Simulation summary

| Crystal | Symmetry | Functional | Remark | Heat of formation [eV atom⁻¹] |
|---|---|---|---|---|
| MnCo5Ga6 | Immm | r2SCAN+rVV10 | doubtful: it includes the strain energy of another functional's geometry | -0.2 |
| monoclinic BaSrCa2Au4In4 | #12 | DFT-r2SCAN | - | -0.7 |